Computed values

Task: estimate the scalar-relativistic LDA result for the Sr–Ru pair (neutral atoms, isolated) (lowest-energy electronic solution found, head-on encounter, energy as E_CM) (remark: not checked against measurements).
Answer: r_min at 1000 eV 0.659 angstrom and r_min at 3000 eV 0.4691 angstrom

Task: estimate the scalar-relativistic MP2 result for the Y–Ir pair (neutral atoms, isolated) (lowest-energy electronic solution found, head-on encounter, energy as E_CM) (remark: not checked against measurements; less sure, as one determinant describes the pair poorly).
Answer: r_min at 1000 eV 0.712 angstrom

Q: What does scalar-relativistic LDA give for the H–Zr pair (neutral atoms, isolated) (lowest-energy electronic solution found, head-on encounter, energy as E_CM) (remark: not checked against measurements)?
A: The r_min at 1 eV is 1.211 angstrom, the r_min at 3 eV is 1.127 angstrom, the r_min at 10 eV is 0.954 angstrom, the r_min at 30 eV is 0.746 angstrom, the r_min at 100 eV is 0.518 angstrom and the r_min at 300 eV is 0.3298 angstrom.

Q: What does scalar-relativistic Hartree-Fock give for the Ga–Zr pair (neutral atoms, isolated) (lowest-energy electronic solution found, head-on encounter, energy as E_CM) (remark: not checked against measurements)?
A: The r_min at 1 eV is 2.129 angstrom, the r_min at 3 eV is 1.966 angstrom, the r_min at 10 eV is 1.691 angstrom, the r_min at 30 eV is 1.397 angstrom, the r_min at 100 eV is 1.089 angstrom and the r_min at 300 eV is 0.832 angstrom.